Simulation summary

* (001)-oriented orthorhombic UTcC2 surface in Pnma, 11.0 Å film: rVV10+SOC (remark: doubtful: it includes the strain energy of another functional's geometry) γ_surf 2.87 J m-2
* Ti2InN MAX phase: r2SCAN meta-GGA cell volume per atom 14.3 Å³/atom
* (0001)-oriented rhombohedral Rh3Ga2Al2 surface in R-3m, 6.7 Å film: r²SCAN+SOC DOS near E_F (about ±0.2 eV) 0.483 states/eV per atom
* triclinic In5SnSb3Te in P1, point defect Mg_In (site 5 of 5), 1 in 15: PET-OMat-S (machine-learned potential) substitution energy -0.25 eV
* MgZrAl, (10-10) film, about 14 Å thick (on the ordered crystal's own axes): TASK (remark: doubtful: the average over energy may be far from the value at the Fermi level itself, and can even change the other way) DOS near E_F (about ±0.2 eV) 0.668 states/eV per atom
* hcp Fe in P63/mmc, point defect Ge_Fe, 1 in 36: r2SCAN meta-GGA length of lattice vector a 2.536 Å, lattice constant c 4.388 Å, mean dopant-site bond length (CN = 12) 2.595 Å, relative change in volume per atom 23.96 %
* monoclinic Sc3In3Ga2N8 in Cm, point defect In_Ga (q = 0) (5-fold site), 48-atom cell: DD-RSH-CAM theoretical largest E_g near the Fermi energy 2.361 eV, theoretical highest occupied to lowest unoccupied eigenvalue gap 2.361 eV
* (110)-oriented orthorhombic IrGaGe2 surface in Cmcm, 3.6 Å film: vdW-DF3-opt2 WF 4.59 eV